Calculated properties

We ran optB86b-vdW on r2SCAN geometries on nitrogen-site indium (In_N) in AlTi2N (P6_3/mmc) (remark: not checked against measurements) and found that its dissolution energy of In with bulk In and N2 as reference states is 10.50 eV.
We ran PBEsol on r2SCAN geometries on vanadium-site platinum (Pt_V) in vanadium mononitride (P-6m2) (rich limits set by the pure elements or spontaneous vacancies, ignoring other compounds) (remark: not checked against measurements) and found that its defect formation energy of dissolved Pt, V-rich chemical potentials, bulk Pt reference is 6.08 eV and its defect formation energy of dissolved Pt, N-rich chemical potentials, bulk Pt reference is 3.32 eV.
We ran PBEsol on rescaled RPBE geometries on S trapped at a vacancy in Co (P63/mmc) (ferromagnetic, S next to 12 Co, including the vacancy's formation, S taken from S2 gas) (remark: not checked against measurements) and found that its E_sol (no ZPE) is -0.55 eV and its energy of solution E_sol corrected for zero-point vibrations using RPBE frequencies is -0.56 eV.
When cobalt-site palladium (Pd_Co) in cobalt disilicide (Fm-3m) (rich limits set by the pure elements or spontaneous vacancies, ignoring other compounds) is calculated with r²SCAN (remark: not checked against measurements), the defect formation energy of dissolved Pd, Co-rich chemical potentials, bulk Pd reference is 0.50 eV and the defect formation energy of dissolved Pd, Si-rich chemical potentials, bulk Pd reference is -0.73 eV.
When the V_Zr–He complex in zirconium disilicide (Cmcm) (He next to 10 Si, including the vacancy's formation, He taken from He gas, removed Zr referred to the pure element) is calculated with PBEsol on rescaled r2SCAN geometries (remark: not checked against measurements), the E_sol (no ZPE) is 4.45 eV and the ΔE_sol (with r2SCAN ZPE correction) is 4.53 eV.
When antimony at an interstitial site (Sb_i) in titanium monosilicide (Pnma) is calculated with RPBE on r2SCAN geometries (remark: not checked against measurements; it pushes an atom of Si off its site), the E_sol(Sb) vs. bulk Sb is 5.59 eV.
When an extra W atom in amorphous Si2N2O (charge +3, Fermi level at mid-gap, mean over cells' lowest sites) is calculated with r²SCAN (remark: not checked against measurements; a learned potential made the glass; the guest binds to a flaw of the glass in some cells), the incorporation energy with respect to bulk W is 7.26 eV and the E_sol (ref. free W atom) is -0.67 eV.
We ran PBEsol on r2SCAN geometries on W_i in amorphous Zr2Al2O7 (charge +3, Fermi level at mid-gap, mean over cells' lowest sites) (remark: not checked against measurements; a learned potential made the glass) and found that its incorporation energy with respect to bulk W is 2.00 eV and its E_sol (ref. free W atom) is -7.15 eV.
We ran HSE06 on r2SCAN geometries on H-free amorphous silicon oxycarbide (9% C) with one extra Rh atom (charge 0, mean over cells' lowest sites) (remark: not checked against measurements; the glass is a bond-switching model) and found that its E_sol (ref. free Rh atom) is -2.01 eV.
We ran PBEsol on r2SCAN geometries on interstitial Mn in TaN (P-6m2) (remark: not checked against measurements) and found that its E_sol(Mn) vs. bulk Mn is 7.56 eV.
When silicon-site titanium (Ti_Si) in rhodium monosilicide (Pnma) is calculated with optB86b-vdW on r2SCAN geometries (remark: not checked against measurements), the solution energy of Ti relative to bulk Ti and bulk Si is 0.95 eV.
When Ni on C's site in NbC (Fm-3m) is calculated with RPBE on r2SCAN geometries (remark: not checked against measurements; the ideal crystal is unstable in this method), the dissolution energy of Ni with bulk Ni and diamond as reference states is 1.83 eV.
When Hf_i in amorphous Ru80P20 (relaxed from the largest voids, mean over sites) is calculated with PBEsol on r2SCAN geometries (remark: not checked against measurements; a learned potential made the glass), the incorporation energy with respect to bulk Hf is -0.88 eV.
When the V_Sc–Br complex in scandium trialuminide (Pm-3m) (Br next to 12 Al, including the vacancy's formation, Br taken from Br2 gas, removed Sc referred to the pure element) is calculated with r²SCAN (remark: not checked against measurements), the E_sol (no ZPE) is 4.34 eV and the solution energy E_sol including zero-point energy is 4.35 eV.
When interstitial Mo in HfB2 (P6/mmm) is calculated with PBEsol on r2SCAN geometries (remark: not checked against measurements; may not be converged with the cell's size; it pushes an atom of B off its site), the E_sol(Mo) vs. bulk Mo is 13.17 eV.
When tantalum-site potassium (K_Ta) in tantalum diboride (P6/mmm) is calculated with r²SCAN (remark: not checked against measurements; the ideal crystal is unstable in this method), the solution energy of K relative to bulk K and bulk Ta is 4.56 eV.
We ran RPBE on r2SCAN geometries on Fe on C's site in WC (P-6m2) (remark: not checked against measurements) and found that its dissolution energy of Fe with bulk Fe and diamond as reference states is 6.30 eV.
We ran r2SCAN+rVV10 on one Ne atom in amorphous Al3O3N (at one cell's lowest site, centred 2.2 Å from the nearest atom of the undisturbed glass, closest contact Ne to O 2.36 Å) (remark: not checked against measurements; a learned potential made the glass) and found that its incorporation energy E_inc (free-gas reference, negative means bound) is 0.55 eV and its zero-point energy correction to the solution energy is 0.03 eV.
When one oxygen atom captured by a single vacancy in rhenium (P6_3/mmc) (O next to 3 Re, including the vacancy's formation, O taken from O2 gas) is calculated with r2SCAN+rVV10 on rescaled r2SCAN geometries (remark: not checked against measurements), the E_sol (no ZPE) is 1.14 eV and the ΔE_sol (with r2SCAN ZPE correction) is 1.18 eV.
When nickel-site platinum (Pt_Ni) in dinickel silicide (Pnma) (the lowest of the inequivalent sites, rich limits set by the pure elements or spontaneous vacancies, ignoring other compounds) is calculated with RPBE on r2SCAN geometries (remark: not checked against measurements), the defect formation energy of dissolved Pt, Ni-rich chemical potentials, bulk Pt reference is 0.05 eV and the defect formation energy of dissolved Pt, Si-rich chemical potentials, bulk Pt reference is -0.72 eV.
When aluminum-site niobium (Nb_Al) in AlMo3 (Pm-3n) (rich limits set by the pure elements or spontaneous vacancies, ignoring other compounds) is calculated with r²SCAN (remark: not checked against measurements), the defect formation energy of dissolved Nb, Mo-rich chemical potentials, bulk Nb reference is 0.72 eV and the defect formation energy of dissolved Nb, Al-rich chemical potentials, bulk Nb reference is 1.75 eV.
When phosphorus at an interstitial site (P_i) in titanium mononitride (Fm-3m) (most stable site, P takes a site of N and pushes that atom out, P next to 6 Ti and 2 N, host N displaced off the lattice sites, P taken from PH3 with release of H2) is calculated with PBEsol on rescaled r2SCAN geometries (remark: not checked against measurements; the small cell strains the interstitial, raising its energy), the E_sol (no ZPE) is 8.27 eV and the ΔE_sol (with r2SCAN ZPE correction) is 8.12 eV.
When one triplet O2 molecule in TiO2 in non-crystalline form (at one cell's lowest site, centred 1.81 Å from the nearest atom of the undisturbed glass, closest contact O to O 2.44 Å) is calculated with rev-vdW-DF2 on r2SCAN+rVV10 geometries (remark: not checked against measurements; a learned potential made the glass; bonds of the glass change; the search can miss sites where the gas takes an electron or reacts), the incorporation energy E_inc (free-gas reference, negative means bound) is 0.73 eV.
We ran r2SCAN on r2SCAN+rVV10 geometries on one triplet O2 molecule in amorphous HfAl2O5 (at one cell's lowest site, centred 0.75 Å from the nearest atom of the undisturbed glass, closest contact O to Al 2.02 Å) (remark: not checked against measurements; a learned potential made the glass; bonds of the glass change; the search can miss sites where the gas takes an electron or reacts; the gas is partly an ion, which semilocal DFT favours; some of the gas's spin passes to the glass) and found that its incorporation energy E_inc (free-gas reference, negative means bound) is 0.53 eV.